DFT results

Compound, Symmetry, Case, Functional, Remark, Result
the reaction MoH2Cp2* → MoH2(cyclo[CCHCHCHCH])(Cp)* + H* on Si-terminated hexagonal MoSi2(10-11), -, -, rev-vdW-DF2, -, "r(C···H) of the scissile bond in the transition structure 1.42 angstrom; ν‡ (magnitude of the imaginary frequency, fixed slab) 952 cm⁻¹; net Bader charge on the adsorbate in the activated complex -0.60 e; ZPE correction to the forward barrier -0.19 eV"
the gas-phase dissociation SbCl2(NCO) → SbCl2 + NCO, -, -, r²SCAN-D4//ωB97X-D3(BJ), not checked against measurements, bond dissociation energy D_0 3.25 eV
Co/Si-terminated CoSi(100) with adsorbed SiH2I2, -, -, RPBE//rev-vdW-DF2, "the same calculation in rev-vdW-DF2 missed its lab check; an adsorbate has partly split; some starts fell apart, so it may be short-lived", "adsorbate binding energy (negative = attractive) -1.22 eV; formation energy relative to HI(g), SiH4(g) and H2(g) -2.45 eV"
gaseous bis(1-dimethylamino-2-methyl-2-propoxo)germanium (Ge(dmamp)2), -, "C atom (bonded to O and 3 C; C-O 1.41 Å, C-C 1.53 to 1.54 Å), molecule in vacuo", RPBE ΔSCF on r²SCAN+rVV10 geometries, -, "C 1s binding energy (referenced to the vacuum level, calibrated to one measured line) 291.21 eV; shift in C 1s core ionisation energy relative to carbon attached to 4 H in CH4 gas 0.37 eV"
diamond cubic Si, Fd-3m, "Zr on Si's site, neutral, Zr relaxed off the site", HSE06 (partly with r²SCAN force constants) + T-matrix and Boltzmann transport, "the same calculation in r2SCAN missed its lab check; from a small supercell, whose images affect the defect strongly", "κ_lat(300 K) at a defect concentration of 1×10¹⁷ cm⁻³ 173 W/mK; lattice component of the thermal conductivity at room temperature with 1 × 10¹⁸ defects per cm³ 165 W/mK; κph (T = 300 K, n_def = 1 × 10¹⁹ cm⁻³) 128 W/mK; lattice thermal conductivity at room temperature for a defect concentration of 1 × 10²⁰ cm⁻³ 64.2 W/mK"
AlCTa2, "P63/mmc, No. 194", "vacancy-mediated copper diffusion, Al-site substitutional–vacancy pair, vacancy also on the Al site", optB86b-vdW on r²SCAN geometries, the same calculation in r2SCAN missed its lab check; diffusion in real samples may be far faster, "diffusion activation energy at the equilibrium vacancy concentration, bulk Al reference 3.70 eV"
brookite TiO2 with 2 Dy for Ti and 1 O vacancy in 16 formula units, -, "lowest arrangement found, stress-free, space group P1", HSE06 on r²SCAN+rVV10 geometries, not checked against measurements; the brookite cell is partly reconstructed; the brookite cell's phonons weren't tested; 4f levels left out, calculated band gap 4.32 eV
fluorinated α-Al2O3(0001) with 10.2 F/nm², -, "reaction Al* + F* + HNMe2(g) → Al(NMe2)* + HF(g) at a top Al atom (originally bonded to 3 F and 3 O), surface: rebuilt, cell area: 1.37 nm²", RPBE//r²SCAN+rVV10, "not checked against measurements; the starting site has a lower form; the surface has many rebuilt forms, and lower ones may exist", reaction energy for uptake of the ligand 0.50 eV
the gas-phase ligand exchange MoCl5 + SiH2I2 → MoCl4I + SiH2ClI, -, -, ωB97X-D3(BJ), -, "length of the reacting Mo–Cl bond in the first reactant 2.28 angstrom; Mayer bond order (MBO) of the reactive Mo–Cl bond in the first reactant 1.13; atomic charge of Mo in the first reactant from Hirshfeld population analysis 0.65 e; second reactant's reacting Si–I bond length 2.41 angstrom; MBO(Si–I) for the reacting bond in the second reactant 1.18; q(Si) (Hirshfeld, second reactant) 0.24 e"
pair of neutral Be and Rb atoms in vacuum, -, "lowest electronic state found, relative to the separated-atom limit", scalar-relativistic MP2, not checked against measurements, interaction energy at a separation of 2.4 Å 1.216 eV; interaction energy at a separation of 2.6 Å 0.822 eV; interaction energy at a separation of 2.8 Å 0.465 eV; interaction energy at a separation of 3 Å 0.237 eV
GaP, F-43m, "Te on P's site at the coherent twin boundary on (111), a rotation twin, charge +1, relative to its site in the bulk on the polar fault's lower-energy side", HSE06 on r²SCAN geometries (VASP), not checked against measurements; uncertain by about 0.005 eV from the potential step across the fault, site energy at 1.2 Å from the fault center toward the cation face (hexagonal stacking) -0.033 eV; site energy E_site in cubic (ABC) stacking at a distance of 2.0 Å from the central plane of the fault in the anion-face direction -0.008 eV
c-CH2CH2CH2CHCH/Ru(10-15), -, -, detailed balance with unit sticking on optB88-vdW//rev-vdW-DF2, the same calculation in rev-vdW-DF2 missed its lab check on binding energies, common logarithm of the desorption rate coefficient k_des in s⁻¹ at 200 °C -2.5; common logarithm of the desorption rate coefficient k_des in s⁻¹ at 300 °C 1.0; common logarithm of the desorption rate coefficient k_des in s⁻¹ at 400 °C 3.4
amorphous indium-zinc oxide (1:5 In:Zn), -, "O atom (bonded to 4 Zn; 3.51 Å from the defect) at interstitial H (charge +1; as a hydroxyl; nearest metals Zn at 2.5 Å, Zn at 2.5 Å, Zn at 2.5 Å, Zn at 2.6 Å and Zn at 2.7 Å)", DFT-r2SCAN, "not checked against measurements; a learned potential made the glass; without the cell's charged background, about 0.2 eV higher per unit of positive charge; with the core hole its sign may differ", "initial-state contribution to the O 1s binding energy shift from the average over O atoms in the defect-free film 0.09 eV; O 1s binding energy shift without final-state effects, relative to the same atom in the absence of the defect 0.03 eV"
"GaN(0001) with 75% of the surface Ga atoms terminated by OH and 25% by H2O, after replacement of 8.6 OH/nm² with F", -, "reaction OH(surface) + 1/2 F2(g) → F(surface) + 1/2 O2(g) + 1/2 H2(g), lateral cell area of 1.05 nm²", HSE06//r²SCAN+rVV10, not checked against measurements; the polar slab has an unscreened field; the starting surface has a lower form, "integral reaction energy at this coverage, averaged from zero coverage -0.53 eV"
gas-phase reaction AlMe2(OH) → AlMe(OH) + Me, -, -, a collision-limit estimate on r²SCAN-D4//PBE0-D3(BJ), not checked against measurements, common logarithm of an upper bound on the high-pressure-limit rate constant in s⁻¹ at 200 °C -17.3; common logarithm of an upper bound on the high-pressure-limit rate constant in s⁻¹ at 300 °C -11.1; common logarithm of an upper bound on the high-pressure-limit rate constant in s⁻¹ at 400 °C -6.9
freestanding (-111)-oriented monoclinic HfO2 (P21/c) thin film with a thickness of 2 cation layers, -, with 4 adsorbed H2O per face in a 44 Å² surface unit cell, r²SCAN+rVV10, not checked against measurements; some molecules are loosely bound and turn easily; sensitive to the arrangement of H; the k-mesh can miss a band edge, mean ionization potential (IP) of the top and bottom surfaces 5.48 eV; electron affinity χ (two-surface average) 0.66 eV; calculated band gap (counting any surface states) 4.82 eV